Computed values

Q: What does r²SCAN give for U2CoIr3 [P63/mmc]?
A: The modulus of rigidity (G) is 61 GPa and the Young's modulus (Y) is 165 GPa.

Task: estimate the r²SCAN result for TlAgF4 [R-3m].
Answer: modulus of rigidity (G) 20 GPa and Young's modulus (Y) 54 GPa

Task: estimate the r²SCAN+rVV10 result for Bi2Mg10Te7 [P21].
Answer: modulus of rigidity (G) 11 GPa and Young's modulus (Y) 31 GPa

Q: What does r²SCAN give for tantalum manganese aluminum silicide (TaMn4Al4Si6) [I4/mmm]?
A: The modulus of rigidity (G) is 145 GPa and the Young's modulus (Y) is 346 GPa.